Calculated properties

CaLaNi2Si4 (Amm2), +3% biaxial strain in the (100) plane by SevenNet-l3i5 (machine-learned potential) (remark: without LO-TO splitting) => ω_max(Γ) 381 cm^-1
MgPd3Ag2 (P-3m1) by PBEsol (remark: without LO-TO splitting) => ω_max(Γ) 254 cm^-1
monoclinic SnGaTlHgBr4 (Cm, no. 8) by PET-MAD-S 1.6 (machine-learned potential) (remark: without LO-TO splitting) => ω_max(Γ) 132 cm^-1
tetragonal Ga2PtCuSr (I-4m2, no. 119) by HSE06 (remark: without LO-TO splitting) => ω_max(Γ) 206 cm^-1